Simulation summary

Compound, Symmetry, Case, Functional, Remark, Result
the gas-phase oxidative addition Ir(Me-amd)(CO) + SiH4 → IrH(Me-amd)(SiH3)(CO), -, "Me-amd: N,N'-dimethylacetamidinate", PW6B95-D3(BJ)//ωB97X-D3(BJ), the same calculation in ωB97M-V missed its lab check on transition metals' reaction enthalpies, H(products) − H(reactants) at 298 K -225.8 kJ/mol
pristine copper (111) substrate, -, "N atom (bonded to 2 H, and to 2 Cu of the surface) of intact adsorbed NH2, θ = 1.14 nm⁻²", r²SCAN on r²SCAN+rVV10 geometries, -, "Bader charge on N in the ground state -1.25 e; Bader atomic charge q(N) in the core-hole final state, hole charge counted -1.24 e; change in adsorbate Bader electron population from the ground state to the core-hole state (overestimates electron transfer) 0.55"
the reaction IrF6* → IrF5* + F* on Si-terminated IrSi(011) (axes b < a < c), -, -, rev-vdW-DF2, it probably has a faster way to split; the saddle is mainly another motion than the bond's breaking, "transition-state Ir–F bond length for the bond being broken 2.05 Å; magnitude of the imaginary vibrational wavenumber at the saddle point, slab kept rigid 53 1/cm; net atomic Bader charges summed over the adsorbate in the transition state -2.05 e; change in forward activation energy on including zero-point energy -0.01 eV"
"freestanding (111)-oriented ZrO₂ thin film 10 cation layers thick, cut from the ferroelectric orthorhombic Pca2_1 phase", -, "P along [001], double-sided H₂O adsorption (4 per face) with 1 H⁺ removed at P+ and re-adsorbed at P−, all per 46 Å² cell", r²SCAN+rVV10, not checked against measurements, ⟨q_Bader⟩ of cations in cation layer 1 (numbered from the surface that P points to) 2.68 e; ⟨q_Bader⟩ of cations in cation layer 2 (numbered from the surface that P points to) 2.68 e; ⟨q_Bader⟩ of cations in cation layer 3 (numbered from the surface that P points to) 2.68 e; ⟨q_Bader⟩ of cations in cation layer 4 (numbered from the surface that P points to) 2.68 e; ⟨q_Bader⟩ of cations in cation layer 5 (numbered from the surface that P points to) 2.68 e; ⟨q_Bader⟩ of cations in cation layer 6 (numbered from the surface that P points to) 2.68 e
wurtzite AlN, P63mc, "vacancy of Al next to a vacancy of N, in its lowest form at each charge", DD-r²SCAN, not checked against measurements, "defect relaxation volume for q = 0 8.0 Å3; slope of the defect formation energy versus biaxial strain in the (001) plane (tensile positive) for charge state 0 -228 meV/%; minimum ∂E_form/∂ε over orientations, uniaxial tension along [100] with lateral relaxation, charge state 0 -100 meV/%; dE_f/dε for uniaxial stress ∥ [100] (ε > 0 in tension, q = 0, max. over orientations) -72 meV/%"
O vacancy near the amorphous SiO₂/amorphous InGaZnO₄ interface, -, "a-InGaZnO₄ side, 6.4 Å from interface 1, local coordination 1 Ga + 1 In + 1 Zn", TASK, one site in one model; a metastable level in HSE06; the glass itself may hold the carrier; a nearby site is lower; a lower state of another sort isn't counted; a lower structure may be missing; the same calculation in HSE06 missed its lab check, "ε(+2/+1) − E_VBM, a-InGaZnO₄ 2.42 eV"
Si₃Ge (P-4m2) with a substitutional Sb concentration of 2.5×10²⁰/cm³ (2.08% of Ge lattice sites), -, "neutral dopants arranged periodically in an ordered alloy, fixed undoped r2SCAN cell, without spin-orbit interaction", r2SCAN, not checked against measurements, "dopant-induced VB edge shift (host-core reference) -0.013 eV; remaining spectral weight at the top of the valence band 99 %; VBM weight on Sb 0.7 %; ΔE_CBM (doped minus undoped, host cores aligned) -0.047 eV; spectral weight retained by the conduction band edge 98 %; projection of the CBM state onto Sb 2.6 %"
Ta((CH3)3CN)(HN(CH3)2)(N(CH3)2)(NH2) adsorbed on N-terminated ε-TaN(10-11), -, -, rev-vdW-DF2, this method missed its lab check, "energy of formation from Ta(s), CH₄(g), NH₃(g) and H₂(g) 1.08 eV"
gas-phase reaction Pb(OEt)2 → PbH(OEt) + MeCHO, -, -, transition-state theory on ωB97M-V//PBE0-D3(BJ), not checked against measurements; the saddle lies below the separated products, "log10 of the first-order rate coefficient at the high-pressure limit, in s⁻¹, at 200 °C 1.2; log10 of the first-order rate coefficient at the high-pressure limit, in s⁻¹, at 300 °C 3.4; log10 of the first-order rate coefficient at the high-pressure limit, in s⁻¹, at 400 °C 4.9"
gas-phase dissociation ZnMe(SiMe3)⁺ → Zn(SiMe3)⁺ + CH3, -, -, ωB97M-V//ωB97X-D3(BJ), not checked against measurements, energy change on dissociation at 0 K 1.14 eV
"reaction intermediate of IrF₆ + SiCl₄ → IrClF₅ + SiCl₃F (ligand exchange, gas phase)", -, "quartet, whose only reacting bonds are the old Ir-F and the new Si-F", r²SCAN-D4//ωB97X-D3(BJ), not checked against measurements; strong spin-orbit coupling is left out, enthalpy relative to the separated reactants at 298 K 105.6 kJ/mol
the reaction AlH(CH3)2Cl* + RuCl(CO)3* → Al(CH3)2Cl* + RuHCl(CO)3* on Al-terminated RuAl(100), -, -, RPBE//rev-vdW-DF2, "no saddle, as the path falls straight to the products", energy barrier of the proposed pathway from the isolated adsorbed reactants 1.17 eV
clean (0001) surface of ruthenium, -, "reaction [C4H9S]* + RuCp2 → C5H5* + [C4H9S]Ru(C5H5) (RuCp2 = bis(cyclopentadienyl)ruthenium) at a full inhibitor layer of butanethiol (bound by BuSH → C4H9S* + ½ H2; 5.7 per nm²), in-plane cell area 1.57 nm²", optB88-vdW//r²SCAN+rVV10, "not checked against measurements; a higher saddle may lie on the way; an inhibitor lifts off the surface, over an unknown barrier; from a constrained structure, not a true saddle; includes a rearrangement of the surface; the top may be a constrained point on the way into the layer", transition-state energy referenced to the reactants at infinite separation 3.70 eV; barrier height measured from the adsorbed state 4.46 eV
monoclinic hafnium(IV) oxide, P2₁/c, "Ru_Hf center, spin magnetic moments of 1 and 0 μB in charge states -3 and -4, respectively, metastable in charge state -3", r2SCAN, one charge is never the lowest (negative U); one vibration describes it poorly; such values missed their lab check, "Huang–Rhys factor S for relaxation in charge state -3 from the geometry of charge state -4 57; accepting-mode phonon energy ħΩ for charge state -3, along the -3/-4 configuration coordinate 23 meV; Huang–Rhys factor S for relaxation in charge state -4 from the geometry of charge state -3 58; accepting-mode phonon energy ħΩ for charge state -4, along the -3/-4 configuration coordinate 24 meV"
bare W(110) versus amorphous SiO2 with 4.1 OH per nm², -, "initial uptake of (cyclopentadienyl)tris(dimethylamido)hafnium after the inhibitor bis(dimethylamino)dimethylsilane (100 Pa; a full layer wherever it stays), precursor at 10 Pa", transition-state theory on r²SCAN+rVV10 (no better than guessing on published processes), "this method missed its lab check on sticking probabilities; first steps on ideal surfaces, not a film's selectivity; one patch of a glass that a learned potential made; the slab has a lower form; this approach missed its lab check on selectivity; uptake on SiO2 is rough; uptake on W(110) is rough", base-10 logarithm of the uptake rate on W(110) relative to SiO₂ at 150 °C -9.2; base-10 logarithm of the uptake rate on W(110) relative to SiO₂ at 250 °C -7.7; base-10 logarithm of the uptake rate on W(110) relative to SiO₂ at 350 °C -6.8
ZB indium monophosphide, -, "Vac_In center, total magnetization (μB): 1 for q = -2, 0 for q = -3", HSE06, such energies were too low in their lab check, optical ionization energy (vertical) for electron detrapping from charge -3 0.68 eV; vertical emission energy for radiative capture of a hole by the defect in charge state -3 0.67 eV
reaction AlBr₃(a) → AlBr₂(a) + Br(a) on Al-terminated γ-TiAl(110), -, -, r²SCAN+rVV10//rev-vdW-DF2, this method puts whole depositions too far uphill; the slab's lower magnetic state isn't used, reaction energy at infinite separation of the adsorbed species 0.06 eV
corundum (aluminum(III) oxide), -, "Hf_Al center, charge +1, atom: Al with 6 O at 1.83 to 2.02 Å, 2.8 Å from the defect", r²SCAN ΔSCF, "such values missed their lab check, which had only other elements", Al 2p binding energy shift with respect to the pristine bulk 0.53 eV; initial-state Al 2p binding-energy shift with respect to the pristine crystal 0.55 eV; final-state contribution to the Al 2p core-level shift relative to the perfect crystal -0.02 eV
low-density a-InGaZnO₄ (ρ = 4.75 g/cm³), -, "Zn atom (neighbours O at 1.85, 1.88 and 1.89 Å; nearest metal Zn at 2.73 Å; 2.55 Å from the defect) at an O vacancy holding two H (charge +1; as H2; the missing O was bonded to 1 Ga and 2 Zn; nearest metals Ga at 1.8 Å, Zn at 2.6 Å, Zn at 2.8 Å, In at 3.1 Å and Ga at 3.7 Å)", HSE06 on r²SCAN geometries, not checked against measurements; a learned potential made the glass; the structure isn't a minimum in HSE06; the isotropic part lacks core polarization; this form is never the stable one in HSE06, A_iso(⁶⁷Zn) -0.3 MHz; principal ⁶⁷Zn hyperfine coupling constant of smallest magnitude -0.7 MHz; ⁶⁷Zn hyperfine tensor eigenvalue of second-largest magnitude 2.2 MHz; ⁶⁷Zn hyperfine coupling Azz (largest-magnitude principal value) -2.4 MHz
tantalum disilicide, P6₂22, Znᵢ center, RPBE on r²SCAN geometries, not checked against measurements, "dissolution energy of Zn, referenced to bulk Zn 4.00 eV"
interstitial O in a stack of amorphous HfO₂ sandwiched between TiN(001) electrodes, -, "interface #2, 1.9 Å from the electrode's outermost atomic layer, 8.6×10¹³/cm²", PBEsol, one site in one model; the defect moves or rebonds away from this site; includes a wider rearrangement of the stack; not checked against measurements, "E^f at EF of the metal electrode, vs. O₂ molecules -4.30 eV"
zinc-blende BP, F-43m, "F on P's site, charge +1, 1 unpaired electron, F relaxed off the site, no free-carrier scattering, 1e20 defects/cm³", r²SCAN + T-matrix and Boltzmann transport, this method missed its lab check on dopants that give free carriers; leaves out scattering by the defect's spin or reorientation, lattice thermal conductivity at room temperature with a boundary scattering length of 20 nm 23.7 W m-1 K-1; lattice thermal conductivity at room temperature with a boundary scattering length of 100 nm 46.1 W m-1 K-1; lattice thermal conductivity at room temperature with a boundary scattering length of 1000 nm 72.3 W m-1 K-1
β-trisilicon tetranitride, -, "(Ge_Si + C_Si) complex, charge 0, Cs symmetry, local vibrational mode: the highest of 4, mostly of atoms other than the defect's C, in a phonon gap", HSE06 at r²SCAN's lattice, "its lab check passed, but had no case like this", harmonic vibrational frequency 823 1/cm
Mo(NH₂)I₂* decomposition to Mo(NH)I₂* + H* over Mo/N-terminated β-Mo₂N(001), -, -, harmonic transition-state theory on r²SCAN+rVV10//rev-vdW-DF2, the same calculation in rev-vdW-DF2 missed its lab check on barriers; the program warned about an electronic state, log10(kf/s⁻¹) at 200 °C -0.1; log10(kf/s⁻¹) at 300 °C 2.4; log10(kf/s⁻¹) at 400 °C 4.1; log10 of the reverse reaction rate per site in s⁻¹ at unit coverages and 300 °C 0.8